Calculated properties

HSE06+rVV10 on r²SCAN+rVV10 geometries run on one tantalum atom on an unsupported 1H-phase WS2 monolayer with one sulfur vacancy on the upper side, adsorbed from above, 80-atom sheet supercell finished: highest occupied molecular orbital (HOMO) energy with respect to the vacuum on the atom's side of the sheet = -4.79 eV, LUMO energy relative to the vacuum level on the atom's side = -3.59 eV
r²SCAN+rVV10 run on one antimony atom on an unsupported 1H-phase MoSe2 monolayer with one selenium vacancy on the upper side, adsorbed from above, 80-atom sheet supercell finished: highest occupied molecular orbital (HOMO) energy with respect to the vacuum on the atom's side of the sheet = -5.50 eV, LUMO energy relative to the vacuum level on the atom's side = -5.26 eV
r²SCAN+rVV10 run on one hafnium atom on an unsupported 1H-phase MoSe2 monolayer with one selenium vacancy on the upper side, adsorbed from above, 80-atom sheet supercell finished: highest occupied molecular orbital (HOMO) energy with respect to the vacuum on the atom's side of the sheet = -5.15 eV, LUMO energy relative to the vacuum level on the atom's side = -3.79 eV
HSE06+rVV10 on r²SCAN+rVV10 geometries run on one Bi atom on free-standing monolayer 1H-WS2 with two neighbouring empty S columns, where it lands, in a periodic sheet of 77 atoms finished: highest occupied molecular orbital (HOMO) energy with respect to the vacuum on the atom's side of the sheet = -5.77 eV, LUMO energy relative to the vacuum level on the atom's side = -5.06 eV
HSE06+rVV10 on r²SCAN+rVV10 geometries run on one Cr atom on a free-standing 1H-MoS2 sheet with an isolated Mo vacancy, adatom at its adsorption site, supercell with 80 sheet atoms finished: highest occupied molecular orbital (HOMO) energy with respect to the vacuum on the atom's side of the sheet = -6.40 eV, LUMO energy relative to the vacuum level on the atom's side = -4.77 eV
r²SCAN+rVV10 run on one K atom on free-standing pristine monolayer 1T-SnS2, where it lands, in a periodic sheet of 48 atoms (remark: the spin state depends on the k-mesh) finished: highest occupied molecular orbital (HOMO) energy with respect to the vacuum on the atom's side of the sheet = -4.05 eV, LUMO energy relative to the vacuum level on the atom's side = -3.95 eV
HSE06+rVV10 on r²SCAN+rVV10 geometries run on one Nb atom on free-standing monolayer 1H-MoSe2 with two neighbouring empty Se columns, where it lands, in a periodic sheet of 77 atoms finished: highest occupied molecular orbital (HOMO) energy with respect to the vacuum on the atom's side of the sheet = -5.41 eV, LUMO energy relative to the vacuum level on the atom's side = -4.70 eV
r²SCAN+rVV10 run on single Zr atom on free-standing monolayer 1H-MoS2 with one S of the top layer substituted by O, adsorbed from above, 81-atom sheet supercell finished: highest occupied molecular orbital (HOMO) energy with respect to the vacuum on the atom's side of the sheet = -4.37 eV, LUMO energy relative to the vacuum level on the atom's side = -4.01 eV